Calculated properties

Q: What does HSE06 give for MgNi₂O₄ [Pbcm]?
A: The theoretical band gap is 1.43 eV.

Task: estimate the r2SCAN+rVV10 result for PtSbS4 [C2/m].
Answer: plasma frequency 2.00 eV, rms Fermi velocity 2.20 ×10⁵ m/s, resistivity times mean free path 28.2 ×10⁻¹⁶ Ω m², lowest plasma frequency 1.36 eV, highest plasma frequency 2.28 eV and resistivity times mean free path along best axis 21.8 ×10⁻¹⁶ Ω m²

Task: estimate the HSE06 result for Tl₂CuF₄ [I4/mmm].
Answer: sizes of the largest moments within atomic spheres (Cu) 0.81 μB

Task: estimate the r2SCAN+rVV10 result for KHF [C2/m].
Answer: electron density of states mass 1.4 m_e, effective density of conduction states at 300 K 4e+19 per cm³, distance to the next conduction band 2.67 eV, hole mass 7.3 m_e, hole density of states mass 13 m_e and effective density of valence states at 300 K 1.2e+21 per cm³

Task: estimate the r2SCAN+U shifted to the HSE06 gap result for SrMnTaO₅ [C2/c].
Answer: refractive index at long wavelengths 2.07, electronic permittivity 4.27, refractive index at 589 nm 2.15, birefringence at long wavelengths 0.117, birefringence at 589 nm 0.148 and Abbe number 14

Task: estimate the r2SCAN+rVV10 result for CsLiDy2S4 [Cmcm].
Answer: hole mass (along c) 0.86 m_e, hole mass (along a) 1.7 m_e and hole mass (along b) 3.5 m_e

Task: estimate the r2SCAN+rVV10 result for La3BiTe2 [P-3m1].
Answer: theoretical band gap 0.00 eV

Task: estimate the r²SCAN result for Nb₁₂PtZn₃ [Pmmm].
Answer: resistivity times mean free path along worst axis 20.2 ×10⁻¹⁶ Ω m²